DFT results

Formula; Space group; Case; Theory; Remark; Result; measured
FePtNi2; I4/mmm; (100) surface, 5.5 Å film; DFT (PBEsol); -; net moment 1.21 μB/atom; -
Rh8Ru (100) surface; I4/mmm; slab thickness = 16.0 Å; r2SCAN meta-GGA; -; surface energy 2.66 J/m2; -
HfSSe; C2/m; -; r²SCAN+D3(BJ); -; "lattice constant a 25.02 Å; lattice constant b 3.694 Å; lattice constant c 6.381 Å; density 6.711 g/cm³; mean distance to the nearest neighbour 2.580 Å; β of the conventional cell 103.7 °"; -
Sc2PAs; R-3m; (11-20) surface, 3.8 Å film; HISS; -; electron affinity 3.53 eV; -
NaCl-type neptunium monosulfide (001) surface; -; slab thickness = 8.1 Å; r2SCAN meta-GGA; -; work function 2.38 eV; -
Mo3W2Nb2 (001) surface; C2/m; slab thickness = 21.1 Å; r2SCAN meta-GGA; -; "mean distance to the nearest neighbour 2.687 Å; distance between the film's outermost nuclei 19.91 Å; shortest distance between two atoms 2.516 Å"; -
Al2In5SiSb6; P1; dopants close together; r2SCAN meta-GGA; -; interaction energy of the pair (negative for attraction) 0.163 eV; -
La3IrSn3Ge2; P-62m; (10-10) surface, 19.8 Å film; mBEEF; doubtful: it includes the strain energy of another functional's geometry; surface energy 0.56 J/m2; -
SrIrIn2; Cmcm; K substituting for Sr, 1 in 8; DFT (PBEsol); doubtful; substitution energy 1.75 eV; -
dysprosium orthovanadate (DyVO4); I4_1/amd; -; HSEsol; -; largest spin moment on one atom 4.940 μB; ordered moment 9 μB (for Dy, 1.85 K)
CaTl2Br4; C2/m; (100) surface, 12.2 Å film; r²SCAN+SOC; -; ionization energy 6.50 eV; -
ordered Mg0.2Cd0.8Te (11-20) surface; R3m; slab thickness = 6.9 Å; HSE06 hybrid DFT; -; electron affinity 3.40 eV; -
MoTi3N2; C2/m; -; DFT (PBEsol); without LO-TO splitting; top optical phonon 665 cm-1; -
Pd2Ti3; P4/mmm; -; DFT (PBEsol); -; "lattice constant a 2.825 Å; lattice constant c 19.17 Å; density 7.739 g/cm³; mean distance to the nearest neighbour 2.756 Å; shortest distance between two atoms 2.740 Å"; -
PtMo2Nb; P4_2/mmc; -; DFT (PBEsol); -; "lattice constant a 5.005 Å; lattice constant c 5.030 Å"; -
AlCoNb; Amm2; -; GAM; -; density of states within about 0.4 eV of the Fermi level 0.998 states/eV per atom; -